Calculated properties

r2SCAN+U gives AgVO(AsO4) (P21/c) a mh* (3° from a*) of 3.0 m0, a hole mass along the b-axis of 11 m0 and a hole effective mass at 3° from the c axis of 20 m0.

r2SCAN+U predicts that Ra2CoB6O12 (R-3) has a mh (∥ ab) of 10 m0 and a c-axis hole effective mass of 47 m0.

r2SCAN+rVV10 predicts that triclinic CuC10N2H6Br6 (No. 2) has a hole effective mass along a direction 18° from [11−1] of 19 m0, a hole effective mass along a direction 16° from [101] of 25 m0 and an effective mass of holes at 22° to the ac-plane normal of 40 m0.

r2SCAN meta-GGA gives orthorhombic CuS2ScSrTe (No. 63) a hole effective mass along the a axis of 0.19 m0 and a c-axis hole effective mass of 0.80 m0.

r2SCAN+rVV10 predicts that monoclinic BrCF3 (No. 14) has a c-axis hole effective mass of 4.6 m0 and a hole mass along the b-axis of 9.5 m0.

r2SCAN+rVV10 gives Zn2(O2)F4 (C2/m) a hole effective mass along the a axis of 4.6 m0 and a hole mass along the b-axis of 14 m0.

r2SCAN+U predicts that trigonal CeNiO8V2 (No. 164) has a mh (∥ ab) of 2.7 m0 and a c-axis hole effective mass of 6.3 m0.

r2SCAN+rVV10 gives triclinic Br7CsSb2 (No. 2) a hole effective mass along a direction 16° from [1−10] of 2.1 m0, a hole effective mass along a direction 16° from [11−1] of 4.8 m0 and a hole effective mass at 17° from the c axis of 8.8 m0.

r2SCAN+rVV10 gives orthorhombic AgF4H (No. 63) a c-axis hole effective mass of 1.6 m0 and a hole effective mass along the a axis of 3.8 m0.

r2SCAN+rVV10 gives monoclinic ordered BaTe0.5Se2.5 (No. 8) a c-axis hole effective mass of 0.19 m0, a hole mass along the b-axis of 0.27 m0 and a mh* (⊥ bc plane) of 3.5 m0.

r2SCAN+rVV10 predicts that C10H10S8 (P-1) has a hole effective mass along a direction 13° from [1−11] of 3.6 m0 and a hole effective mass along a direction 11° from [1−1−1] of 8.1 m0.

r2SCAN+rVV10 gives monoclinic C6H11NO4 (No. 5) a hole effective mass along the a axis of 2.0 m0 and a hole mass along the b-axis of 9.8 m0.

r2SCAN+U predicts that rhombohedral MoO6TiV2 (No. 146) has a mh (∥ ab) of 11 m0.

r2SCAN+U predicts that triclinic Ac2NiO8Os (No. 2) has a hole effective mass at 7° from the c* axis of 1.0 m0, a hole effective mass along a direction 7° from [1−10] of 2.5 m0 and a hole effective mass along a direction 11° from [110] of 4.7 m0.

r2SCAN+U gives rhombohedral O4UY (No. 166) a mh (∥ ab) of 4.0 m0.

r2SCAN+rVV10 predicts that monoclinic Cl11CsHg5 (No. 12) has a hole mass along the b-axis of 2.3 m0, a valence-band hole effective mass at an angle of 4° to a of 4.4 m0 and a hole effective mass at 4° from the c* axis of 13 m0.

r2SCAN+rVV10 predicts that orthorhombic Na2MoO2F4·H2O (No. 19) has a hole mass along the b-axis of 13 m0, a hole effective mass along the a axis of 19 m0 and a c-axis hole effective mass of 39 m0.

r2SCAN+rVV10 predicts that C14H28Eu2N4O24 (P-1) has a hole effective mass along a direction 33° from [10−1] of 26 m0.

r2SCAN meta-GGA gives monoclinic Bi2Ir2TiZr (No. 6) a valence-band hole effective mass at an angle of 2° to a of 0.68 m0, a hole effective mass at 2° from the c* axis of 0.75 m0 and a hole mass along the b-axis of 0.78 m0.

r2SCAN meta-GGA gives PrNdO2(CN2) (P3m1) a mh (∥ ab) of 3.6 m0 and a c-axis hole effective mass of 2.4 m0.

r2SCAN+U predicts that rhombohedral O8S2TlV (No. 148) has a mh (∥ ab) of 4.2 m0.

r2SCAN meta-GGA gives rhombohedral BaC4O12Zn3 (No. 155) a mh (∥ ab) of 2.7 m0 and a c-axis hole effective mass of 8.7 m0.

r2SCAN meta-GGA predicts that orthorhombic AsS6Y3 (No. 36) has a c-axis hole effective mass of 0.56 m0, a hole effective mass along the a axis of 2.0 m0 and a hole mass along the b-axis of 4.1 m0.

r2SCAN+rVV10 gives monoclinic AmCl8K2 (No. 12) a hole effective mass along a direction 12° from [101] of 2.1 m0, a hole effective mass along a direction 6° from [10−1] of 11 m0 and a hole mass along the b-axis of 12 m0.